Task: estimate the r²SCAN result for AlGaAg2S4 [I-4, no. 82].
Answer: phonon cut-off frequency ν_max 464 cm-1, maximum ωLO(Γ) 464 cm-1, DOS-weighted average phonon frequency ωav 212 cm-1, Debye temperature from the mean phonon frequency 407 K, maximum phonon gap 43 cm-1 and zero-point energy correction 39.5 meV/atom

Task: estimate the r2SCAN+U result for CrB2F8 [C2/c, no. 15].
Answer: phonon cut-off frequency ν_max 1279 cm-1, maximum ωLO(Γ) 1279 cm-1, DOS-weighted average phonon frequency ωav 447 cm-1, Debye temperature from the mean phonon frequency 858 K, maximum phonon gap 174 cm-1 and zero-point energy correction 83.2 meV/atom

Q: What does r2SCAN+rVV10 give for C8H8Br2 [P2_1/c, no. 14]?
A: The phonon cut-off frequency ν_max is 3174 cm-1, the DOS-weighted average phonon frequency ωav is 1104 cm-1, the Debye temperature from the mean phonon frequency is 2118 K, the maximum phonon gap is 1398 cm-1, the zero-point energy correction is 205.3 meV/atom and the cV(298 K) is 0.685 kJ/(kg K).

Task: estimate the r2SCAN+rVV10 result for PtH2Cl6 [C2/c, no. 15].
Answer: phonon cut-off frequency ν_max 2738 cm-1, maximum ωLO(Γ) 2738 cm-1, DOS-weighted average phonon frequency ωav 381 cm-1, Debye temperature from the mean phonon frequency 731 K, maximum phonon gap 2159 cm-1 and zero-point energy correction 70.8 meV/atom

Q: What does r2SCAN+rVV10 give for HgBa2S3 [Pnma, no. 62]?
A: The phonon cut-off frequency ν_max is 291 cm-1, the maximum ωLO(Γ) is 291 cm-1, the DOS-weighted average phonon frequency ωav is 139 cm-1, the Debye temperature from the mean phonon frequency is 266 K, the maximum phonon gap is 0 cm-1 and the zero-point energy correction is 25.8 meV/atom.

Task: estimate the r2SCAN+U result for TiAl2MnO6 [R3, no. 146].
Answer: phonon cut-off frequency ν_max 772 cm-1, maximum ωLO(Γ) 772 cm-1, DOS-weighted average phonon frequency ωav 423 cm-1, Debye temperature from the mean phonon frequency 811 K, maximum phonon gap 9 cm-1 and zero-point energy correction 78.6 meV/atom

Q: What does r2SCAN+rVV10 give for CdCa2As2 [Cmc2_1, no. 36]?
A: The phonon cut-off frequency ν_max is 254 cm-1, the maximum ωLO(Γ) is 254 cm-1, the DOS-weighted average phonon frequency ωav is 145 cm-1, the Debye temperature from the mean phonon frequency is 278 K, the maximum phonon gap is 0 cm-1 and the zero-point energy correction is 26.9 meV/atom.

Q: What does r2SCAN+U give for Cs2UP2O8 [P-3m1, no. 164] (remark: has imaginary modes)?
A: The phonon cut-off frequency ν_max is 1177 cm-1 and the maximum ωLO(Γ) is 1174 cm-1.

Task: estimate the r²SCAN result for potassium hafnium fluoride (K2HfF6) [C2/c, no. 15].
Answer: phonon cut-off frequency ν_max 549 cm-1, DOS-weighted average phonon frequency ωav 248 cm-1, Debye temperature from the mean phonon frequency 476 K, maximum phonon gap 0 cm-1, zero-point energy correction 46.2 meV/atom and cV(298 K) 0.525 kJ/(kg K)

Q: What does r²SCAN give for matlockite-type strontium fluoride chloride [P4/nmm, no. 129]?
A: The phonon cut-off frequency ν_max is 377 cm-1, the maximum ωLO(Γ) is 376 cm-1, the DOS-weighted average phonon frequency ωav is 181 cm-1, the Debye temperature from the mean phonon frequency is 347 K, the maximum phonon gap is 0 cm-1 and the zero-point energy correction is 33.6 meV/atom.

Task: estimate the r2SCAN+rVV10 result for C14H14CoN2O8 [P-1, no. 2].
Answer: phonon cut-off frequency ν_max 3420 cm-1, maximum ωLO(Γ) 3420 cm-1, DOS-weighted average phonon frequency ωav 1059 cm-1, Debye temperature from the mean phonon frequency 2032 K, maximum phonon gap 1457 cm-1 and zero-point energy correction 197.0 meV/atom

Task: estimate the r²SCAN result for perovskite lanthanum rhodium oxide.
Answer: phonon cut-off frequency ν_max 609 cm-1, maximum ωLO(Γ) 609 cm-1, DOS-weighted average phonon frequency ωav 317 cm-1, Debye temperature from the mean phonon frequency 608 K, maximum phonon gap 22 cm-1 and zero-point energy correction 59.0 meV/atom

Q: What does r²SCAN give for KUO3I [P21/m]?
A: The phonon cut-off frequency ν_max is 891 cm-1, the maximum ωLO(Γ) is 882 cm-1, the DOS-weighted average phonon frequency ωav is 250 cm-1, the Debye temperature from the mean phonon frequency is 479 K, the maximum phonon gap is 174 cm-1 and the zero-point energy correction is 46.4 meV/atom.

Q: What does r²SCAN give for spinel tritin tetranitride?
A: The phonon cut-off frequency ν_max is 741 cm-1, the DOS-weighted average phonon frequency ωav is 385 cm-1, the Debye temperature from the mean phonon frequency is 738 K, the maximum phonon gap is 72 cm-1, the zero-point energy correction is 71.6 meV/atom and the cV(298 K) is 0.311 kJ/(kg K).

Q: What does r2SCAN+U+rVV10 give for In2CrTiF8 [P-1]?
A: The phonon cut-off frequency ν_max is 629 cm-1, the maximum ωLO(Γ) is 627 cm-1, the DOS-weighted average phonon frequency ωav is 251 cm-1, the Debye temperature from the mean phonon frequency is 482 K, the maximum phonon gap is 0 cm-1 and the zero-point energy correction is 46.7 meV/atom.

Task: estimate the r2SCAN+rVV10 result for Ag2CdSnTe2Se2 [Fmm2] (remark: may be too low, without LO-TO splitting).
Answer: phonon cut-off frequency ν_max 218 cm-1

Task: estimate the r2SCAN+rVV10 result for Ba2MnZrSe5 [Cmc21].
Answer: phonon cut-off frequency ν_max 270 cm-1, DOS-weighted average phonon frequency ωav 126 cm-1, Debye temperature from the mean phonon frequency 242 K, maximum phonon gap 8 cm-1, zero-point energy correction 23.5 meV/atom and cV(298 K) 0.265 kJ/(kg K)

Q: What does r²SCAN give for Cu6La6O17 [P312, no. 149] (remark: may be too low, without LO-TO splitting)?
A: The phonon cut-off frequency ν_max is 675 cm-1.

Task: estimate the r²SCAN result for TbNaS2 [R-3m, no. 166].
Answer: phonon cut-off frequency ν_max 311 cm-1, maximum ωLO(Γ) 311 cm-1, DOS-weighted average phonon frequency ωav 178 cm-1, Debye temperature from the mean phonon frequency 341 K, maximum phonon gap 0 cm-1 and zero-point energy correction 33.0 meV/atom

Q: What does r2SCAN+rVV10 give for SbOF3 [P-1, no. 2]?
A: The phonon cut-off frequency ν_max is 880 cm-1, the maximum ωLO(Γ) is 880 cm-1, the DOS-weighted average phonon frequency ωav is 341 cm-1, the Debye temperature from the mean phonon frequency is 655 K, the maximum phonon gap is 100 cm-1 and the zero-point energy correction is 63.5 meV/atom.

Task: estimate the r2SCAN+rVV10 result for Zn2CdMgSe4 [I-42m, no. 121].
Answer: phonon cut-off frequency ν_max 329 cm-1, maximum ωLO(Γ) 329 cm-1, DOS-weighted average phonon frequency ωav 157 cm-1, Debye temperature from the mean phonon frequency 301 K, maximum phonon gap 56 cm-1 and zero-point energy correction 29.2 meV/atom

Q: What does r2SCAN+rVV10 give for Ba2HOBr [P3m1, no. 156]?
A: The phonon cut-off frequency ν_max is 961 cm-1, the maximum ωLO(Γ) is 961 cm-1, the DOS-weighted average phonon frequency ωav is 277 cm-1, the Debye temperature from the mean phonon frequency is 532 K, the maximum phonon gap is 271 cm-1 and the zero-point energy correction is 51.6 meV/atom.

Q: What does r²SCAN give for MnNi3S4 [P-43m, no. 215]?
A: The phonon cut-off frequency ν_max is 417 cm-1, the DOS-weighted average phonon frequency ωav is 244 cm-1, the Debye temperature from the mean phonon frequency is 468 K, the maximum phonon gap is 69 cm-1, the zero-point energy correction is 45.4 meV/atom and the cV(298 K) is 0.487 kJ/(kg K).

Q: What does r²SCAN give for RuPdF6 [R-3, no. 148]?
A: The phonon cut-off frequency ν_max is 647 cm-1, the maximum ωLO(Γ) is 647 cm-1, the DOS-weighted average phonon frequency ωav is 288 cm-1, the Debye temperature from the mean phonon frequency is 552 K, the maximum phonon gap is 44 cm-1 and the zero-point energy correction is 53.5 meV/atom.